Simulation summary

| Formula | Space group | Case | Functional | Remark | Result | measured |
|---|---|---|---|---|---|---|
| Ca2PtRhSi2 | P21/m, monoclinic | (001) plane strained biaxially by +1.5% | rSCAN | - | N(E) within ~0.4 eV of E_F 0.529 states/eV per atom | - |
| MnPd | P4/mmm, tetragonal | +1.5% uniaxial deformation along [001], cell otherwise fixed | PBEsol | - | N(E) within ~0.4 eV of E_F 0.529 states/eV per atom; largest local spin magnetic moment μ_spin 3.693 μB; ΔE vs. the undeformed cell 2.277 meV atom⁻¹; σ (uniaxial, tension positive) 3.362 GPa | unstrained MnPd (CuAuI type, P4/mmm): ordered moment = 4.4 μB (for Mn, 298 K, neutron diffraction) |
| ordered Ba0.5Ca0.5RuO3 | Pmn21, orthorhombic | pressurized to 7.5 GPa | r2SCAN | - | N(E) within ~0.4 eV of E_F 0.786 states/eV per atom | - |
| Ag3Se4Te | Cmmm, orthorhombic | -0.5% strain applied along the [001] axis | r2SCAN | doubtful | N(E) within ~0.4 eV of E_F 0.440 states/eV per atom | - |
| C8Si4TaTi3 | R3m, rhombohedral | - | r2SCAN | - | N(E) within ~0.4 eV of E_F 0.164 states/eV per atom | - |
| CoMoTi3V3 | R3, rhombohedral | - | PBEsol | - | N(E) within ~0.4 eV of E_F 1.208 states/eV per atom; total energy with respect to the R-3-ordered phase 15.83 meV atom⁻¹ | - |
| O8SbTi3Zn2 | R-3m, rhombohedral | - | GAM | - | N(E) within ~0.4 eV of E_F 0.383 states/eV per atom | - |
| C6Nb2Si3W | P3m1, trigonal | - | PBEsol | - | N(E) within ~0.4 eV of E_F 0.385 states/eV per atom | - |